First-principles data

Formula	Case	Functional	Remark	Reacting N-H distance at the transition state [Å]	Reacting O-H distance at the transition state [Å]
amorphous HfO2 with 6.7 OH per nm²	reaction Hf(NMe2)4 → HfC8H24N4(H)* (in which the surface's O-H bond parts, with what it took from the surface in brackets; Hf(NMe2)4 = tetrakis(dimethylamido)hafnium) at a full inhibitor layer of butyl(dimethylamino)dimethylsilane (bound by SiMe2(nBu)(NMe2) + H* → SiC6H15* + C2H7N; 2.5 per nm²), 1.19 nm² cell	r²SCAN+rVV10	one patch of a glass that a learned potential made	1.29	1.26